an NbOI2-type monolayer of TiOCl2, relaxed from a polar start
functional: LDA
remark: not checked against measurements
lattice constant along the M–O chain axis: 3.698 Å
lattice constant along the halogen-bridged axis: 6.816 Å
separation of the two outermost atomic planes: 3.33 Å
metal–metal dimerization (long minus short M–M distance across the halogen bridges): 0.000 Å
in-plane dipole moment per unit area (2D polarization): 191 pC/m
Z_eff per metal atom over its polar displacement: 9.9 e